We ran PBE on Bi-II and found that its DOS within ~0.4 eV of E$_F$ is 0.564 states/eV per atom.